Computed values

## wurtzite ZnS with Ca on 25% of the cation sites, stress-free, one quasi-random Zn36Ca12S48 cell
DFT (LDA) results
remark: not checked against measurements
kt²: 5.1 %